Simulation summary

amorphous SiO2 with 4.1 OH per nm², reaction [C4H10O2Si]H* + Ru(EtCp)2 → [C4H10O2Si]Ru(EtCp)* + EtCpH (Ru(EtCp)2 = bis(ethylcyclopentadienyl)ruthenium) at a full inhibitor layer of butyltrihydroxysilane (bound by Si(nBu)(OH)3 + H* → SiC4H11O2* + H2O; 2.8 per nm²), less one molecule per cell,, 1.45 nm² cell, gas at 10 Pa
functional: transition-state theory on HSE06-D3(BJ)//r2SCAN+rVV10
remark: not checked against measurements; an unconfirmed saddle; one patch of a glass that a learned potential made; the slab has a lower form; with estimated vibrations
decadic logarithm of the rate coefficient in s⁻¹ for reaction out of the adsorbed state at 250 °C: -11.4